At the transition-state theory on r²SCAN+rVV10 level, the reaction OH* + ethanedithiol → C2H5S2* + H2O (ethanedithiol = 1,2-ethanedithiol) on amorphous SiO2 with 4.1 OH per nm² (1.45 nm² cell, gas at 10 Pa) (remark: this method missed its lab check on sticking probabilities; one patch of a glass that a learned potential made; the slab has a lower form) shows an Arrhenius activation energy of the surface reaction starting from the adsorbed state at 250 °C of 1.58 eV, a log10 of the frequency factor for reaction of the adsorbed molecule in s⁻¹ at 250 °C of 10.3, a log k (base 10, k in s⁻¹) for the surface reaction from the adsorbed state at 250 °C of -4.9, a log10 of the rate constant of the reverse reaction in s⁻¹ at 250 °C of 2.5 and a decadic logarithm of the reaction probability per incident molecule at 250 °C of -13.9.
According to transition-state theory on optB88-vdW//r²SCAN+rVV10, the reaction N-H* + Ru(EtCp)2 → N-Ru(EtCp)* + EtCpH (Ru(EtCp)2 = bis(ethylcyclopentadienyl)ruthenium) at a full inhibitor layer of butylamine (bound by BuNH2 → C4H11N*; 1.7 per nm²), less one molecule per cell, on amorphous Si3N4, surface groups: 4.3 NH2/nm² + 4.3 NH/nm² (at a gas pressure of 10 Pa, in a 1.16 nm² simulation cell) (remark: not checked against measurements; an unconfirmed saddle; its edge-sharing tetrahedra may be unusually reactive; one patch of a glass that a learned potential made; the slab has a lower form; with estimated vibrations) has an Arrhenius activation energy of the surface reaction starting from the adsorbed state at 250 °C of 2.48 eV, a log k (base 10, k in s⁻¹) for the surface reaction from the adsorbed state at 250 °C of -11.0, a log10 of the rate constant of the reverse reaction in s⁻¹ at 250 °C of 10.8 and a decadic logarithm of the reaction probability per incident molecule at 250 °C of -17.7.
At the transition-state theory on r²SCAN+rVV10 level, the reaction Mo(PhEt)2 → C16H19Mo* + H* (by C-H scission, on the surface's metal atoms; Mo(PhEt)2 = bis(ethylbenzene)molybdenum) at a full inhibitor layer of butylphosphonic acid (bound by BuPO3H2 → PC4H10O3* + ½ H2; 5.6 per nm²), less one molecule per cell, on bare TiN(100) (1.78 nm² cell, gas at 10 Pa) (remark: not checked against measurements; from a constrained structure, not a true saddle; its electronic state is in doubt; with estimated vibrations) shows an Arrhenius activation energy of the surface reaction starting from the adsorbed state at 250 °C of 3.11 eV, a log10 of the frequency factor for reaction of the adsorbed molecule in s⁻¹ at 250 °C of 12.8 and a log k (base 10, k in s⁻¹) for the surface reaction from the adsorbed state at 250 °C of -17.2.
According to transition-state theory on ωB97M-V//r²SCAN+rVV10, the reaction O-H* + Ru(EtCp)(dmpd) → O-Ru(EtCp)* + Hdmpd (Ru(EtCp)(dmpd) = (2,4-dimethylpentadienyl)(ethylcyclopentadienyl)ruthenium) on a-HfO2 with a surface OH coverage of 6.7 per nm² (at a gas pressure of 10 Pa, in a 1.19 nm² simulation cell) (remark: r2SCAN+rVV10 missed its lab check on sticking probabilities; one patch of a glass that a learned potential made) has an Arrhenius activation energy of the surface reaction starting from the adsorbed state at 250 °C of 1.50 eV, a log k (base 10, k in s⁻¹) for the surface reaction from the adsorbed state at 250 °C of -2.6, a log10 of the rate constant of the reverse reaction in s⁻¹ at 250 °C of 7.4 and a decadic logarithm of the reaction probability per incident molecule at 250 °C of -6.9.
According to transition-state theory on r²SCAN+rVV10, the reaction Ru(acac)2(CO)2 → Ru(acac)2(CO)* + CO* (Ru(acac)2(CO)2 = bis(acetylacetonato)dicarbonylruthenium) at a full inhibitor layer of (dimethylamino)trimethylsilane (bound by SiMe3(NMe2) → SiC5H14N* + ½ H2; 1.9 per nm²) on pristine Ru(0001) (at a gas pressure of 10 Pa, in a 1.57 nm² simulation cell) (remark: not checked against measurements; a lower path may exist; from a constrained structure, not a true saddle; the inhibitors move aside, over an unknown barrier; the top may be a constrained point on the way into the layer; with estimated vibrations) has an Arrhenius activation energy of the surface reaction starting from the adsorbed state at 250 °C of 1.64 eV, a log10 of the frequency factor for reaction of the adsorbed molecule in s⁻¹ at 250 °C of 13.8, a log k (base 10, k in s⁻¹) for the surface reaction from the adsorbed state at 250 °C of -2.0, a log10 of the rate constant of the reverse reaction in s⁻¹ at 250 °C of -0.3 and a log10 of the forward rate per site in s⁻¹ at 250 °C, ignoring the reverse reaction of -2.8.
According to transition-state theory on optB88-vdW//r²SCAN+rVV10, the reaction Hf(NMe2)4 → Hf(NMe2)3* + NMe2* (Hf(NMe2)4 = tetrakis(dimethylamido)hafnium) at a full inhibitor layer of acetic acid (bound by AcOH → C2H3O* + O* + ½ H2; 3.9 per nm²) on pristine Mo(110) (at a gas pressure of 10 Pa, in a 1.54 nm² simulation cell) (remark: not checked against measurements; an unconfirmed saddle; with estimated vibrations) has an Arrhenius activation energy of the surface reaction starting from the adsorbed state at 250 °C of 0.69 eV, a log k (base 10, k in s⁻¹) for the surface reaction from the adsorbed state at 250 °C of 2.4, a log10 of the rate constant of the reverse reaction in s⁻¹ at 250 °C of -0.4 and a log10 of the forward rate per site in s⁻¹ at 250 °C, ignoring the reverse reaction of -3.3.
According to transition-state theory on rev-vdW-DF2//r²SCAN+rVV10, the reaction HfCp(NMe2)3 → C11H22HfN3* + H* (by C-H scission; HfCp(NMe2)3 = (cyclopentadienyl)tris(dimethylamido)hafnium) at a full inhibitor layer of diethyl sulfide (bound by Et2S → C4H9S* + ½ H2; 2.7 per nm²) on bare Cu(111) (1.48 nm² cell, gas at 10 Pa) (remark: not checked against measurements; an unconfirmed saddle; with estimated vibrations) has an Arrhenius activation energy of the surface reaction starting from the adsorbed state at 250 °C of 1.28 eV, a log k (base 10, k in s⁻¹) for the surface reaction from the adsorbed state at 250 °C of 0.4 and a decadic logarithm of the reaction probability per incident molecule at 250 °C of -13.6.
At the transition-state theory on optB88-vdW//r²SCAN+rVV10 level, the reaction Mo(cht)(CO)3 → Mo(cht)(CO)2* + CO* (Mo(cht)(CO)3 = tricarbonyl(cycloheptatriene)molybdenum) at a full inhibitor layer of trimethoxy(propyl)silane (bound by Si(nPr)(OMe)3 → SiC5H13O2* + CH2O* + ½ H2; 2.0 per nm²) on pristine W(110) (at a gas pressure of 10 Pa, in a 1.48 nm² simulation cell) (remark: not checked against measurements; from a constrained structure, not a true saddle; the inhibitors move aside, over an unknown barrier; with estimated vibrations) shows an Arrhenius activation energy of the surface reaction starting from the adsorbed state at 250 °C of 1.21 eV, a log k (base 10, k in s⁻¹) for the surface reaction from the adsorbed state at 250 °C of -1.9, a log10 of the rate constant of the reverse reaction in s⁻¹ at 250 °C of 1.3 and a log10 of the forward rate per site in s⁻¹ at 250 °C, ignoring the reverse reaction of -6.5.
According to transition-state theory on r²SCAN+rVV10, the reaction MoHOBr2* + H2 → MoH2OBr* + HBr on Si(100)-(2×1), with one H on each dimer atom, carrying the product of MoO2Br2 → MoOBr2(H)* + O* (with what it took from the surface in brackets) (at a gas pressure of 10 Pa, in a 1.18 nm² simulation cell) (remark: not checked against measurements) has an Arrhenius activation energy of the surface reaction starting from the adsorbed state at 250 °C of 0.77 eV, a log10 of the frequency factor for reaction of the adsorbed molecule in s⁻¹ at 250 °C of 9.7, a log k (base 10, k in s⁻¹) for the surface reaction from the adsorbed state at 250 °C of 2.2, a log10 of the rate constant of the reverse reaction in s⁻¹ at 250 °C of 9.4 and a decadic logarithm of the reaction probability per incident molecule at 250 °C of -10.3.
According to transition-state theory on HSE06-D3(BJ)//r²SCAN+rVV10, the reaction O-H* + MoO2Cl2 → O-MoO2Cl* + HCl at a full inhibitor layer of pivalic acid (bound by tBuCOOH + OH* → C5H9O2* + H2O; 3.6 per nm²) on a-Al2O3 with a surface OH coverage of 7.2 per nm² (at a gas pressure of 10 Pa, in a 1.11 nm² simulation cell) (remark: not checked against measurements; a higher saddle may lie on the way; from a constrained structure, not a true saddle; one patch of a glass that a learned potential made; the slab has a lower form; the true top may be higher; with estimated vibrations) has an Arrhenius activation energy of the surface reaction starting from the adsorbed state at 400 °C of 2.79 eV, a log k (base 10, k in s⁻¹) for the surface reaction from the adsorbed state at 400 °C of -8.6 and a decadic logarithm of the reaction probability per incident molecule at 400 °C of -23.2.